Bi substituting for Al in NbAl$_3$ (niobium trialuminide) (#139) (most stable of the symmetry-inequivalent sites) was studied in r²SCAN, where its μ(Bi) equals 0 Bohr magnetons, its relaxation volume equals 10.8 Å^3, its nearest Bi–Al separation equals 2.84 Å and its nearest Bi–Nb separation equals 2.90 Å.